Simulation summary

Formula, Space group, System, Theory, Remark, ΔE_f [eV/atom]
Cu4Sn2Te5S, Cm, -, LDA, doubtful: it includes the strain energy of another functional's geometry, 0.0
RbLiH2Br2Cl2, C2, ordered C2 structure with 22% unlike-atom pairs, PBEsol, -, -1.2
RhCo5, P-62m, -, r2SCAN+rVV10, -, 0.0
RbAgSiCl6, P312, -, LDA, -, -1.4